Computed values

At the r2SCAN ΔSCF level, a vacancy of Cu next to interstitial H in Cu2O (Pn-3m) (charge 0, atom: O with 1 H at 1.04 Å and 3 Cu at 1.89 Å, 1.0 Å from the defect) (remark: such values missed their lab check) shows an O 1s core-level shift relative to the perfect crystal of 0.95 eV, an initial-state contribution to the O 1s core-level shift relative to the perfect crystal of 0.46 eV and a final-state contribution to the O 1s core-level shift relative to the perfect crystal of 0.49 eV. According to PBE0-D3(BJ), the gas-phase reaction NbH(NMe2)4 → Nb(NMe2)3 + HNMe2 has an absolute wavenumber of the transition state's imaginary normal mode of 932 cm-1, a breaking Nb-H bond length in the transition state of 1.891 Å, a breaking Nb-N bond length in the transition state of 2.164 Å and a N···H separation in the TS structure for the nascent bond of 1.255 Å. At the r2SCAN ΔSCF on r2SCAN+rVV10 geometries level, an O atom (in C3H7Cl3MoO; bonded to C and Mo) of the adsorbed product of the step O-MoCl4* + iPrOH → O-MoCl3(OiPr)* + HCl (earlier: MoCl5 binds at O-H and loses Cl as HCl) on α-cristobalite SiO2(101) with 4.9 single silanols per nm² (coverage 0.61 per nm²) (remark: its lab check passed, but had no case like this; the product may have lower forms) shows an O 1s BE (vs. E_vac of the adsorbate-free surface, one-point calibration to experiment) of 537.82 eV, an O 1s relative binding energy (substrate line set to zero) of -0.15 eV, a ΔBE_initial(O 1s) vs. substrate peak of 1.43 eV and a final-state relaxation term in BE(O 1s) − BE(substrate O 1s) of -1.58 eV. According to DFT-r2SCAN, a Zn atom (bonded to 4 O; 2.99 Å from the defect) at an O vacancy (charge 0; the missing O was bonded to 1 In, 1 Ga and 2 Zn; nearest metals Zn at 2.1 Å, Ga at 2.2 Å, In at 2.3 Å, Zn at 2.4 Å and Zn at 3.0 Å) in low-density non-crystalline InGaZnO4 (mass density 4.75 g/cm³) (remark: not checked against measurements; a learned potential made the glass; with the core hole its sign may differ) has an initial-state Zn 1s binding energy relative to the average for zinc in the defect-free film of 0.40 eV and an initial-state contribution to the Zn 1s binding energy shift, referenced to the same atom with no defect present of -0.20 eV. According to r2SCAN with HSE06 band edges, interstitial Ta (Ta_i) in anatase (TiO2) (remark: a lower state may be missing; a further charge may be stable) has a maximum stable charge state of 5 e and a lowest value of q among the stable charge states of 2 e. According to rev-vdW-DF2, the reaction SiH2N(C(CH3)(NCH3))(CH3)* → Me-amd* + SiH2* on Co/Si-terminated CoSi(100) (Me-amd: N,N'-dimethylacetamidinate) (remark: not checked against measurements) has a ΔE_rxn (species adsorbed separately) of -0.14 eV. At the DFT-r2SCAN level, C at the coincidence-lattice interface between Ir(111) and Si-terminated 3C-SiC(111) (most stable interstitial site, 0.77 nm² per solute atom, 4:3 coincidence of surface unit cells, 30° in-plane rotation, strain in SiC of 1.9% and 1.9%) (remark: not checked against measurements; an idealized interface, with no sites tried inside the SiC) shows an impurity segregation energy, bulk Ir interstitial site as zero (negative = exothermic segregation) of -0.90 eV. At the DFT-r2SCAN level, an ordered alloy with As on 1 of 16 Si sites in Si (Fd-3m) (neutral Si15As cell of symmetry F-43m, in tension along [111], other stresses relaxed) shows a shortest interatomic distance d(Si–As) at the highest stress for pairs that were neighbours before straining of 2.42 Å, a longest Si-As distance at maximum stress among pairs that are neighbours in the undeformed lattice of 3.05 Å, a min. Si-Si distance at max. stress (neighbors defined at zero strain) of 2.33 Å and a length of the longest original Si–Si bond at the stress maximum of 2.79 Å. At the HSE06 on r2SCAN geometries level, a Zn atom (bonded to 5 O; 3.90 Å from the defect) at an O vacancy holding two H (charge +2; as one H on metal and a hydroxyl; the missing O was bonded to 1 In and 3 Zn; nearest metals Zn at 1.8 Å, In at 2.0 Å, Zn at 2.4 Å, Zn at 2.4 Å and In at 3.6 Å) in amorphous InGaZnO_x (In/Ga/Zn molar ratio 5/1/6) (remark: such values missed their lab check; a learned potential made the glass; includes a lasting rearrangement of the glass) shows a ⁶⁷Zn quadrupole coupling C_Q (eQV_zz/h) of -7.8 MHz. According to RPBE ΔSCF on r2SCAN+rVV10 geometries, a surface Al atom (bonded to 6 Ni and 4 Al, and to Cl of the adsorbate; 0.1 Å above the adsorbate-free surface's top heavy atom; one of 2 alike) beside intact adsorbed BCl3 on clean NiAl(110) (coverage = 1.08/nm2) (remark: its lab check passed, but had no case like this) has an Al 2p3/2 relative binding energy (substrate line set to zero) of 0.45 eV. According to PBEsol + defect scattering theory, MoSi2 (I4/mmm, no. 139) (remark: not checked against measurements; this defect holds the excess only below a site fraction of about 3e-09 at 400 °C; only the initial slope, as a whole at.% may add far less; may not be converged with the cell's size) has a residual resistivity per at.% excess Mo in the dilute limit, with Si vacancies as the compensating defect of 522 μΩ cm. According to r2SCAN + Landauer transport, Zn at the Σ17 (410)[001] symmetric tilt grain boundary in fcc Cu (substituting for Cu, 1.26 solute atoms per nm²) (remark: this method missed its lab check on pure metals' clean boundaries; may not be converged) has a change in specific resistance relative to the clean grain boundary of -0.011 fΩ m², an areal resistance of 0.118 fΩ m², a mean electron reflection probability of 11.9 % and a Landauer conductance per unit area of 1.001 ×10¹⁵ S/m². At the HSE06 on r2SCAN geometries level, an In atom (bonded to 6 O at 2.12 to 2.37 Å) in amorphous In2O3 (quenched, defect-free, sample ID 1) (remark: such values missed their lab check, which had only other elements; a learned potential made the glass) shows a ¹¹⁵In NMR quadrupolar coupling parameter C_Q of -166 MHz. According to DFT-r2SCAN, β-Ga2O3 (C2/m) containing Hf_Ga defects at 9.5×10²⁰ cm⁻³ (2.5% of all Ga sites) (ordered neutral dopants, site CN = 6 (O neighbors), undoped-host lattice (r2SCAN), w/o SOC) (remark: not checked against measurements) has a center of the conduction-band Hf d level relative to the valence band edge of 5.84 eV, a bottom of the Hf d level in the conduction band, measured from the valence band maximum of 5.34 eV, an upper limit of the conduction-band Hf d level above the valence band maximum (VBM) of 6.26 eV, a fractional occupation of the Hf d level in the conduction band of 0.0 % and a Hf contribution to the Hf d-derived level in the conduction band of 52 %. At the DFT-PBEsol level, Li diffusing interstitially in cubic BAs (F-43m, no. 216) (path: the lowest for long-range travel, charge +1) (remark: not checked against measurements) shows an E_mig of 1.36 eV, a volume of migration, defined as +∂E_m/∂p of 2.7 Å^3, a rate of change of the diffusion barrier with equibiaxial tensile strain in the (001) plane of -35 meV/%, a (∂E_m/∂ε)_min over orientations, uniaxial stress along [110], tension positive of -40 meV/% and a largest (most positive) strain coefficient of the migration energy among orientations, under uniaxial tension along [110] of 6 meV/%. At the a collision-limit estimate on r2SCAN-D4//PBE0-D3(BJ) level, the gas-phase reaction Sn(C5Me5)2 → Sn(C5Me5) + C5Me5 (remark: not checked against measurements) shows a maximum possible log10 k∞ at 200 °C, k∞ in s⁻¹ of -3.0, a maximum possible log10 k∞ at 300 °C, k∞ in s⁻¹ of 1.2 and a maximum possible log10 k∞ at 400 °C, k∞ in s⁻¹ of 4.1. According to HSE06 on r2SCAN geometries, an O atom (bonded to 2 In, 1 Ga and 1 Zn at 1.95 to 2.14 Å) in amorphous InGaZnO_x (In/Ga/Zn molar ratio 2/1/2) (quenched, defect-free, sample ID 4) (remark: such values missed their lab check; a learned potential made the glass; the sign means little, as η is near 1) has a ¹⁷O QCC (C_Q) of 1.37 MHz. At the scalar-relativistic r2SCAN level, an isolated He⁰–Se⁰ atom pair (lowest state found, E(AB) − E(A) − E(B)) (remark: not checked against measurements) shows an energy relative to the separated atoms at R = 2.2 Å of 0.382 eV, an energy relative to the separated atoms at R = 2.4 Å of 0.196 eV, an energy relative to the separated atoms at R = 2.6 Å of 0.099 eV and an energy relative to the separated atoms at R = 2.8 Å of 0.049 eV. At the ωB97X-D3(BJ) level, gaseous InMeF2⁻ (doublet, anion of: difluoro(methyl)indium) shows a net atomic charge of indium in the Hirshfeld scheme of 0.24 e, a Hirshfeld (stockholder) charge of the coordinated methyl group of -0.29 e, a per-atom F Hirshfeld charge of -0.47 e, a Hirshfeld spin on In of 0.73, a Hirshfeld spin population on CH₃ of 0.18 and a Hirshfeld N_α − N_β for each F atom of 0.05. At the PBEsol ΔSCF on r2SCAN+rVV10 geometries level, a surface Zr atom (bonded to 6 O, and to S of the adsorbate; 1.7 Å below the adsorbate-free surface's top heavy atom) beside reacted EtSH (split into C2H5S (on Zr) and H (on O)) on hydroxylated (-111) face of monoclinic-phase ZrO2 bearing 4.5 bridging OH groups per square nanometer (coverage = 0.75/nm2) (remark: its lab check passed, but had no case like this; its calibration, in a metal, may not carry over; other products may be lower; less sure for a transition metal in a compound) shows a Zr 3d5/2 BE (vs. E_vac of the adsorbate-free surface, one-point calibration to experiment) of 185.58 eV. According to RPBE on rescaled rev-vdW-DF2 geometries, Pt replacing one Ni atom at a depth of 4.4 Å in Ni-terminated δ-Ni2Si(100) (axes chosen so that b < a < c) (remark: the same calculation in rev-vdW-DF2 missed its lab check on pure metals; the clean slab may be magnetic) has a substitution energy ΔE_sub (Pt source: solid Pt, Ni sink: bulk ferromagnetic Ni) of -0.06 eV. According to rev-vdW-DF2, the reaction MoH2Cp2* + O* → MoH2(Cp)* + cyclo[CH(O)CHCHCHCH]* on Mo(110) precovered with 6.8 O per nm² (supercell area of 1.75 nm²) (remark: this method missed its lab check on clean surfaces' barriers; the saddle has no imaginary mode on a rigid slab; the barrier may be too low, as DFT didn't follow the whole path; DFT didn't follow the whole path) has an E_TS − E_IS, with the reactants adsorbed separately as the initial state of 1.37 eV. According to RPBE on rescaled r2SCAN geometries, a free-standing 0.95 nm diameter [110] nanowire of Al3Sc (Pm-3m) (24 atoms per repeat, as Al18Sc6) (remark: this method missed its lab check on elements' work functions) has a work function of 3.73 eV. At the HISS level, missing oxygen atom in amorphous In-Ga oxide with an In-to-Ga atomic ratio of 3:1 (realization no. 1 of the 180-atom cell, electron chemical potential at the CBM, atomic reference ½O2) (remark: a learned potential made the glass; not checked against measurements; corrected for the glass's own relaxation) shows an E_form (q = 0, most stable site) of 2.43 eV. According to ωB97M-V//r2SCAN+rVV10, the reaction Co* + Cl* + HI(g) → CoI* + HCl(g) at a top Co atom (originally bonded to 5 Cl) on (10-14)-oriented CoCl2 surface (1.49 nm² supercell) (remark: not checked against measurements) has a reaction energy of ligand uptake of -0.11 eV. According to ωB97X-D3(BJ), gaseous Co(CO)4⁺ (triplet, cation of: tetracarbonylcobalt) (remark: a ground state's spin is unsure) has a net atomic charge of cobalt in the Hirshfeld scheme of 0.21 e, a lowest carbonyl ligand Hirshfeld charge q(CO) of 0.18 e, a highest q_Hirshfeld among the carbonyl ligands of 0.21 e, a Hirshfeld spin on Co of 1.86, a minimum Hirshfeld spin population on a single CO ligand of 0.02 and a maximum Hirshfeld spin population on a single CO ligand of 0.05. At the transition-state theory on HSE06-D3(BJ)//r2SCAN+rVV10 level, the reaction Ru(EtCp)2 → C14H17Ru* + H* (by C-H scission; Ru(EtCp)2 = bis(ethylcyclopentadienyl)ruthenium) at a full inhibitor layer of acetic acid (bound by AcOH + OH* → C2H3O2* + H2O; 5.7 per nm²) on wz-CoO(0001) with 5.7 bridging OH nm⁻², as a model of the native oxide on cobalt (1.40 nm² supercell, gas pressure 10 Pa) (remark: not checked against measurements; a higher saddle may lie on the way; with estimated vibrations) shows an Arrhenius activation energy referenced to the adsorbed state at 250 °C of 2.79 eV, a decadic logarithm of the rate coefficient in s⁻¹ for reaction out of the adsorbed state at 250 °C of -13.7, a log10 of the rate constant of the reverse reaction in s⁻¹ at 250 °C of 12.4 and a log10 of the forward turnover frequency in s⁻¹ at 250 °C, neglecting the reverse reaction of -22.7. At the DFT-HSE06 level, a C dangling bond with three Si back bonds near the interface of SiO2 on 4H-SiC{0001} polar faces (0.8 Å into the 4H-SiC from interface 2, the C face, (000-1), of 4H-SiC against SiO2, total charge -1, reaction: C-H + H in a bond of the channel → bare C + H2) (remark: one path at one site in one model; the bonds that change differ from those named; an end point may not be fully relaxed; more than one step, with one saddle converged; the path dips below its end; this method missed its lab check) shows a reverse reaction barrier of 2.74 eV. At the rev-vdW-DF2 level, Al in place of one Si atom in the top plane of the Ni/Si-terminated NiSi(111) surface (axes b < a < c) shows a vertical offset of Al above the highest atoms of the clean substrate of -0.01 Å, an Al off-centering distance of 0.04 Å, a distance between Al and the closest Ni atom of 2.36 Å, a distance between Al and the closest Si atom of 2.55 Å, an Al Bader charge of 1.40 e and a largest shift in a host atom's position of 0.09 Å. According to PBE0-D3(BJ)//ωB97X-D3(BJ), gaseous CF3CH2OCF2CHF2 (name: 1,1,2,2-tetrafluoroethyl 2,2,2-trifluoroethyl ether) (remark: not checked against measurements) has an adiabatic electron affinity EA_ad (anion fragments into a weakly bound complex) of 0.86 eV and a vertical detachment energy of the anion (weakly bound fragments) of 5.21 eV. At the r2SCAN+rVV10//rev-vdW-DF2 level, the reaction CNCO* → CN* + CO* on Ru(10-15) (remark: not checked against measurements) shows a ΔE_rxn (species adsorbed separately) of -1.76 eV. According to rev-vdW-DF2, the reaction MoOCl4* → MoCl4* + O* on Si-terminated Mo3Si(110) (remark: this method puts whole depositions too far uphill) has a ΔE_rxn (species adsorbed separately) of -0.13 eV.